BaEuAsI (R3m) | r2SCAN+rVV10 | magnitude of m$_s$(Eu) with SOC: 6.81 μB | total spin mag. moment incl. SO coupling: 6.97 μB per formula unit
Rb$_2$LaPuO$_6$ (Fm-3m) | DFT (r2SCAN) | magnitude of m$_s$(Pu) with SOC: 1.09 μB
MnIr6Ga5 (Immm) | DFT (r2SCAN) | magnitude of m$_s$(Mn) with SOC: 3.90 μB | magnitude of m$_s$(Ir) with SOC: 0.11 μB
Na$_4$PaU$_3$S$_8$ (R-3m) | DFT (r2SCAN) | magnitude of m$_s$(Pa) with SOC: 1.06 μB | magnitude of m$_s$(U) with SOC: 2.37 μB
Bi$_2$MnF$_8$ (C2/m) | r2SCAN+U | magnitude of m$_s$(Mn) with SOC: 4.35 μB
LaCo$_4$Sn$_{12}$ (Im-3) | DFT (r2SCAN) | magnitude of m$_s$(Co) with SOC: 0.72 μB
Na$_3$Pu$_3$SnSe$_8$ (R-3m) | r2SCAN+rVV10 | magnitude of m$_s$(Pu) with SOC: 4.56 μB | total spin mag. moment incl. SO coupling: 14.19 μB per formula unit
FeIr$_2$ (I4$_1$/amd) | DFT (r2SCAN) | magnitude of m$_s$(Fe) with SOC: 3.15 μB
ScNbSn (P4/nmm) | DFT (r2SCAN) | magnitude of m$_s$(Sc) with SOC: 0.24 μB | total spin mag. moment incl. SO coupling: 0.56 μB per formula unit
PbCr$_4$Se$_8$ (R-3m) | r2SCAN+rVV10 | magnitude of m$_s$(Cr) with SOC: 2.81 μB | magnitude of m$_s$(Se) with SOC: 0.18 μB | total spin mag. moment incl. SO coupling: 10.35 μB per formula unit
Rb3Ce2ScTe6 (C2/m) | r2SCAN+rVV10 | magnitude of m$_s$(Ce) with SOC: 1.04 μB
Rh$_3$PuO$_6$ (Cmmm) | DFT (r2SCAN) | magnitude of m$_s$(Pu) with SOC: 3.64 μB
EuZnSbF (P4/nmm) | DFT (r2SCAN) | magnitude of m$_s$(Eu) with SOC: 6.71 μB
Eu3Pd2Sn2 (Pbcm) | DFT (r2SCAN) | magnitude of m$_s$(Eu) with SOC: 6.78 μB
EuAu$_2$GeSi (I4mm) | DFT (r2SCAN) | magnitude of m$_s$(Eu) with SOC: 6.75 μB
LiVPt6 (P4/mmm) | DFT (r2SCAN) | magnitude of m$_s$(V) with SOC: 1.08 μB
potassium lithium uranium bromide KLi2UBr6 (C2/c, #15) | r2SCAN+U | magnitude of m$_s$(U) with SOC: 2.67 μB | total spin mag. moment incl. SO coupling: 2.90 μB per formula unit
TlBi$_2$MnO$_6$ (P1) | r2SCAN+U | magnitude of m$_s$(Mn) with SOC: 3.35 μB
CuNiPt$_2$O$_6$ (Cmmm) | r2SCAN+U | magnitude of m$_s$(Cu) with SOC: 0.69 μB
Tl2MnSnF6 (R-3) | r2SCAN+U | magnitude of m$_s$(Mn) with SOC: 4.25 μB
rubidium bismuth uranium selenide Rb3Bi3USe8 (R-3m, #166) | r2SCAN+rVV10 | magnitude of m$_s$(U) with SOC: 1.83 μB
Cr2Pu5S12 (C2/m) | DFT (r2SCAN) | magnitude of m$_s$(Cr) with SOC: 2.65 μB | magnitude of m$_s$(S) with SOC: 0.10 μB | total spin mag. moment incl. SO coupling: 27.24 μB per formula unit
Sc$_6$Sn$_2$As (P-62m) | DFT (r2SCAN) | magnitude of m$_s$(Sc) with SOC: 0.42 μB | total spin mag. moment incl. SO coupling: 4.56 μB per formula unit
La$_4$CoAu$_3$ (P4/mmm) | DFT (r2SCAN) | magnitude of m$_s$(Co) with SOC: 1.66 μB